DFT results

## BaPb3S4 in Cmmm, #65
HSE results
calculated band gap: 1.36 eV

## Au3HfPdSc in Imm2, #44
r2SCAN+SOC results
density of states within about 0.4 eV of the Fermi level: 0.314 states/eV per atom
energy of mixing from Sc2PdAu3 and Hf2PdAu3 in the P4mm structure: -20.72 meV/atom

## In2Rh in I4/mcm, #140
MACE-MPA-0 (machine-learned potential) results
shear modulus (Hill average): 40.34 GPa
Young's modulus (Hill average): 102.0 GPa
elastic constant C11: 117.4 GPa
elastic constant C12: 69.76 GPa
elastic constant C13: 35.18 GPa
elastic constant C33: 134.2 GPa

## CCo2FeGa in P4/mmm, #123
PBEsol+SOC results
density of states within about 0.4 eV of the Fermi level: 0.974 states/eV per atom
largest spin moment on one atom: 0.534 μB
largest orbital moment on one atom, in size: 0.035 μB

## I3In2Na in Immm, #71, -1.5% (010) biaxial strain
SCAN+rVV10 results
energy relative to the unstrained cell: 2.509 meV/atom
mean in-plane stress, positive in tension: -0.790 GPa

## Mo2P3 in P-6m2, #187
GGA-PBEsol results
remark: doubtful
Drude plasma energy (along c): 1.711 eV
resistivity times mean free path, ρλ (along c): 59.14 10⁻¹⁶ Ω m²

## ScV3O6 in R3
GGA-PBEsol results
lowest optical phonon at the zone centre (negative if imaginary): 195.2 cm⁻¹

## HfZr2CN2 in Immm
optB88-vdW results
formation energy: -1.72 eV per atom

## Al2Cu3Ti in P4/mmm, #123
MS1 results
calculated band gap: 0.00 eV

## Cu2LaZn2 in I4/mmm, #139, +1% (110) biaxial strain
r²SCAN results
remark: without LO-TO splitting
highest zone-center phonon frequency: 181 cm⁻¹

## Ta2W4Nb in R-3m
HSE12s results
remark: without LO-TO splitting
highest zone-center phonon frequency: 253 cm⁻¹

## Hg3ZnS3Se in Pm
HSE results
calculated band gap: 0.69 eV

## BaLi2S2 in P-3m1, #164
PET-OMat-S+D3(BJ) (machine-learned potential) results
volume: 21.9 Å³ per atom

## Ge2SSe3Sn2 in R3m, #160, under uniaxial strain of +1.5% in the [11-20] direction
SCAN+rVV10 results
calculated band gap: 0.21 eV

## GaGd3O in Pm-3m, #221
HSE results
remark: not the ground state
bulk modulus: 78 GPa

## Tl2In3Br3I2 in C2/m
PET-OMAD-S (machine-learned potential) results
transverse speed of sound in a polycrystal: 0.962 km/s
elastic Debye temperature: 96.91 K

## Cu4PdZn3 in Im-3m, #229
r²SCAN results
remark: doubtful: the cell and its end members may not have kept one structure
energy of mixing from PdCu and ZnCu in the Pm-3m structure: -30.04 meV/atom

## MgZn2S2Te in P3m1
DFT-LDA results
hole mass (harmonic mean over directions): 0.250 m_e

## GaHf3Ir6Zn2 in Immm, #71
HSEsol results
density of states within about 0.4 eV of the Fermi level: 0.210 states/eV per atom

## Al4As4GaP in Imm2, #44
HSE results
formation energy: -0.61 eV per atom

## Pd4TaV3 in I4mm, #107
RPA@r2SCAN results
energy of mixing from TaPd and VPd in the P4/nmm structure: -11.29 meV/atom

## Cu3Ti in Pmmn, #59, under uniaxial strain of -3% in the [010] direction
PET-OMAD-S (machine-learned potential) results
remark: without LO-TO splitting
highest zone-center phonon frequency: 267 cm⁻¹

## lithium metaborate (LiBO2) in C2/c, #15
HSE06+BSE results
binding energy of the lowest direct exciton: 1.544 eV
refractive index at 589 nm with excitons: 1.591

## NbAu4 in C2/m
HISS results
calculated band gap: 0.00 eV